{"compound": "α-cristobalite SiO2(101) with 4.9 single silanols per nm²", "system": "reaction O-Ni(acac)* + H2S → O-Ni(SH)* + Hacac (co-reactant's ligand exchange; following O-H* + Ni(acac)2 → O-Ni(acac)* + Hacac; the grafted Ni is bonded to one O and one OH of the surface), 1.63 nm² cell", "method": "ωB97M-V//r2SCAN+rVV10", "remark": "not checked against measurements", "adsorption energy before reaction (negative if bound) [eV]": -0.54, "overall reaction energy, from separated reactants to separated products [eV]": 0.99, "reaction energy from separated reactants to separated products, best site found [eV]": 0.89, "energy of reaction from isolated reactants to adsorbed products, before any product desorbs [eV]": -0.11, "product desorption energy [eV]": 1.09}